Calculated properties

Formula & System & Method & Remark & Result \\
\hline
clean (110) surface of RuAl & Cl atom (bonded to P, and to Ru of the surface) of intact adsorbed PCl3, adsorbate coverage of 1.00 per nm² & r²SCAN ΔSCF on r²SCAN+rVV10 geometries & not checked against measurements; at best metastable, as a reacted form is lower & BE(Cl 2p3/2) + Φ(adsorbate-free surface) − BE(Cl 2p3/2, Cl bonded to P in PCl₃ gas) -2.86 eV; initial-state component of the Cl 2p3/2 binding energy shift with respect to Cl bound to P in gaseous PCl₃, vacuum-referenced by adding the adsorbate-free surface's work function 0.10 eV; Cl 2p3/2 core-level shift minus its initial-state part, both relative to Cl bonded to P in gas-phase PCl₃ and with the adsorbate-free surface work function added -2.96 eV \\
bare Ir(111) slab & Cl atom (in Cl2Si; bonded to Si) of reacted SiH2Cl2 (split into Cl2Si (on Ir) and 2 × H (on Ir)), adsorbate coverage of 0.98 per nm² & RPBE ΔSCF on r²SCAN+rVV10 geometries & not checked against measurements; other products may be lower & BE(Cl 2p3/2) + Φ(adsorbate-free surface) − BE(Cl 2p3/2, Cl bonded to Si in SiH₂Cl₂ gas) -1.94 eV \\
clean (101̄0) surface of AlN & Cl atom (in AlCl2; bonded to Al, and to Al of the surface) of reacted AlCl3 (split into AlCl2 (on Al and N) and Cl (on Al)), adsorbate coverage of 1.08 per nm² & PBEsol ΔSCF on r²SCAN+rVV10 geometries & not checked against measurements; other products may be lower & Cl 2p3/2 XPS chemical shift referenced to the Cl atom bonded to Al in the free AlCl₃ molecule -1.31 eV \\
Ru(0001), with a quarter layer of O in hcp hollows (2×2) & Cl atom (bonded to Hf) of intact adsorbed HfCl4, coverage 0.99 per nm² & PBEsol ΔSCF on r²SCAN+rVV10 geometries & not checked against measurements & BE(Cl 2p3/2) + Φ(adsorbate-free surface) − BE(Cl 2p3/2, Cl bonded to Hf in HfCl₄ gas) -2.13 eV \\
pristine monoclinic ZrO₂(1̄11) & Cl atom (bonded to 2 Zr of the surface) of reacted Cl2 (split into Cl (on O) and Cl (on Zr)), adsorbate coverage of 0.75 per nm² & HSE06 ΔSCF on r²SCAN+rVV10 geometries & not checked against measurements; other products may be lower & ΔEB(Cl 2p3/2) relative to Cl-bound Cl in Cl₂ gas -4.64 eV \\
bare Pnma-NiSi(010) (shortest cell edge along b) & Cl atom (bonded to Zr, and to 2 Ni of the surface) of intact adsorbed ZrCl4, adsorbate coverage of 0.89 per nm² & PBEsol ΔSCF on r²SCAN+rVV10 geometries & not checked against measurements; the thin slab distorts; the surface is metastable, as it has a lower form; a bond of the surface opens & BE(Cl 2p3/2) + Φ(adsorbate-free surface) − BE(Cl 2p3/2, Cl bonded to Zr in ZrCl₄ gas) -1.99 eV \\
dehydrated a-SiO₂ (strained, exposed Si sites, 1.4 free OH nm⁻²) & Cl atom (in BCl2; bonded to B; one of 2 alike) of reacted BCl3 (split into BCl2 (on O) and Cl (on Si)), adsorbate coverage of 0.69 per nm² & r²SCAN ΔSCF on r²SCAN+rVV10 geometries & not checked against measurements; one small patch, and a learned potential made the glass; the surface is metastable, as it has a lower form; other products may be lower & Cl 2p3/2 XPS chemical shift referenced to the Cl atom bonded to B in the free BCl₃ molecule -0.82 eV; initial-state Cl 2p3/2 chemical shift referenced to B-bonded Cl in the free BCl₃ molecule -0.13 eV; Cl 2p3/2 core-level shift minus its initial-state part, relative to Cl bonded to B in gas-phase BCl₃ -0.69 eV \\
(0001)-oriented α-Al₂O₃ with its surface hydroxylated to 15.3 bridging OH per nm² & Cl atom (in ClHSi; bonded to Si) of the adsorbed product of the step O-H* + O-SiHCl2* → (O)2SiHCl* + HCl (earlier: SiHCl3 binds at O-H and loses Cl as HCl), adsorbate coverage of 0.73 per nm² & r²SCAN ΔSCF on r²SCAN+rVV10 geometries & not checked against measurements; the product may have lower forms & Cl 2p3/2 XPS chemical shift referenced to the Cl atom bonded to Si in the free SiHCl₃ molecule -3.07 eV; initial-state Cl 2p3/2 chemical shift referenced to Si-bonded Cl in the free SiHCl₃ molecule -2.13 eV; Cl 2p3/2 core-level shift minus its initial-state part, relative to Cl bonded to Si in gas-phase SiHCl₃ -0.94 eV \\
clean (110) surface of NiAl & Cl atom (bonded to Al, and to Al of the surface; one of 2 alike) of intact adsorbed AlMeCl2, adsorbate coverage of 1.08 per nm² & PBEsol ΔSCF on r²SCAN+rVV10 geometries & not checked against measurements & core-level Cl 2p3/2 binding-energy shift (relative to Cl bonded to Al in gaseous AlMeCl2, after adding the adsorbate-free surface's work function) -2.18 eV \\
bare W(110) slab & Cl atom (bonded to 3 W of the surface) of reacted MoO2Cl2 (split into ClMoO2 (on W) and Cl (on W)), adsorbate coverage of 0.88 per nm² & PBEsol ΔSCF on r²SCAN+rVV10 geometries & not checked against measurements; other products may be lower & BE(Cl 2p3/2) + Φ(adsorbate-free surface) − BE(Cl 2p3/2, Cl bonded to Mo in MoO₂Cl₂ gas) -2.04 eV \\
bare Cu(111) slab & Cl atom (bonded to 3 Cu of the surface) of reacted MoOCl4 (split into Cl3MoO (on Cu) and Cl (on Cu)), adsorbate coverage of 1.14 per nm² & RPBE ΔSCF on r²SCAN+rVV10 geometries & not checked against measurements; other products may be lower & BE(Cl 2p3/2) + Φ(adsorbate-free surface) − BE(Cl 2p3/2, Cl bonded to Mo in MoOCl₄ gas) -2.79 eV \\
adsorbate-free (111) surface of CoSi₂ with Si/Co/Si as its top three atomic layers & Cl atom (in Cl2In; bonded to In) of reacted InCl3 (split into Cl2In (on Co and Si) and Cl (on Co and Si)), adsorbate coverage of 0.91 per nm² & PBEsol ΔSCF on r²SCAN+rVV10 geometries & not checked against measurements; other products may be lower; a charge-transfer final state, so the main line may lie higher & BE(Cl 2p3/2) + Φ(adsorbate-free surface) − BE(Cl 2p3/2, Cl bonded to In in InCl₃ gas) -2.40 eV \\
bare Co(0001) slab & Cl atom (bonded to Mo) of intact adsorbed MoO2Cl2, adsorbate coverage of 1.19 per nm² & RPBE ΔSCF on r²SCAN+rVV10 geometries & not checked against measurements; partly dissociated, with a bond stretched by over 18%; at best metastable, as a reacted form is lower & BE(Cl 2p3/2) + Φ(adsorbate-free surface) − BE(Cl 2p3/2, Cl bonded to Mo in MoO₂Cl₂ gas) -3.54 eV \\
clean (110) surface of InP & Cl atom (bonded to Hf, and to In of the surface; one of 2 alike) of intact adsorbed HfCl4, adsorbate coverage of 0.68 per nm² & r²SCAN ΔSCF on r²SCAN+rVV10 geometries & not checked against measurements & Cl 2p3/2 XPS chemical shift referenced to the Cl atom bonded to Hf in the free HfCl₄ molecule -2.26 eV; initial-state Cl 2p3/2 chemical shift referenced to Hf-bonded Cl in the free HfCl₄ molecule -0.42 eV; Cl 2p3/2 core-level shift minus its initial-state part, relative to Cl bonded to Hf in gas-phase HfCl₄ -1.84 eV \\
bare Mo(110) slab & Cl atom (bonded to Mo, and to 2 Mo of the surface) of intact adsorbed MoO2Cl2, adsorbate coverage of 0.89 per nm² & r²SCAN ΔSCF on r²SCAN+rVV10 geometries & not checked against measurements; partly dissociated, with a bond stretched by over 18%; at best metastable, as a reacted form is lower & BE(Cl 2p3/2) + Φ(adsorbate-free surface) − BE(Cl 2p3/2, Cl bonded to Mo in MoO₂Cl₂ gas) -3.02 eV; initial-state component of the Cl 2p3/2 binding energy shift with respect to Cl bound to Mo in gaseous MoO₂Cl₂, vacuum-referenced by adding the adsorbate-free surface's work function -0.27 eV; Cl 2p3/2 core-level shift minus its initial-state part, both relative to Cl bonded to Mo in gas-phase MoO₂Cl₂ and with the adsorbate-free surface work function added -2.75 eV \\
bare Si(100) slab with p(2×2) dimer buckling & Cl atom (bonded to Si of the surface; one of 2 alike) of reacted SOCl2 (split into OS (on Si) and 2 × Cl (on Si)), adsorbate coverage of 0.85 per nm² & r²SCAN ΔSCF on r²SCAN+rVV10 geometries & not checked against measurements; other products may be lower & Cl 2p3/2 XPS chemical shift referenced to the Cl atom bonded to S in the free SOCl₂ molecule -2.49 eV; initial-state Cl 2p3/2 chemical shift referenced to S-bonded Cl in the free SOCl₂ molecule -0.84 eV; Cl 2p3/2 core-level shift minus its initial-state part, relative to Cl bonded to S in gas-phase SOCl₂ -1.65 eV \\
hydroxylated monoclinic HfO2(-111), with 2.3 terminal OH and 2.3 bridging OH per nm² & Cl atom (in Cl3Si; bonded to Si) of the adsorbed product of the step O-H* + SiCl4 → O-SiCl3* + HCl, coverage 0.76 per nm² & r²SCAN ΔSCF on r²SCAN+rVV10 geometries & not checked against measurements; the product may have lower forms & Cl 2p3/2 XPS chemical shift referenced to the Cl atom bonded to Si in the free SiCl₄ molecule -3.27 eV; initial-state Cl 2p3/2 chemical shift referenced to Si-bonded Cl in the free SiCl₄ molecule -2.10 eV; Cl 2p3/2 core-level shift minus its initial-state part, relative to Cl bonded to Si in gas-phase SiCl₄ -1.17 eV \\
bare (001) surface of C54-TiSi₂ & Cl atom (bonded to Ti of the surface) of reacted SiHCl3 (split into Cl2HSi (on Si and Ti) and Cl (on Ti)), adsorbate coverage of 0.64 per nm² & r²SCAN ΔSCF on r²SCAN+rVV10 geometries & not checked against measurements; the thin slab distorts; the surface is metastable, as it has a lower form; other products may be lower & BE(Cl 2p3/2) + Φ(adsorbate-free surface) − BE(Cl 2p3/2, Cl bonded to Si in SiHCl₃ gas) -4.70 eV; initial-state component of the Cl 2p3/2 binding energy shift with respect to Cl bound to Si in gaseous SiHCl₃, vacuum-referenced by adding the adsorbate-free surface's work function -1.74 eV; Cl 2p3/2 core-level shift minus its initial-state part, both relative to Cl bonded to Si in gas-phase SiHCl₃ and with the adsorbate-free surface work function added -2.96 eV \\
a-Si₃N₄ surface at coverages of 4.3 nm⁻² for NH₂ and 4.3 nm⁻² for NH & Cl atom (bonded to Si; accepting 2 H bonds from N; one of 2 alike) of intact adsorbed SiCl4, adsorbate coverage of 0.86 per nm² & PBEsol ΔSCF on r²SCAN+rVV10 geometries & not checked against measurements; one small patch, and a learned potential made the glass; the surface is metastable, as it has a lower form; a bond of the surface opens & Cl 2p3/2 XPS chemical shift referenced to the Cl atom bonded to Si in the free SiCl₄ molecule -4.64 eV \\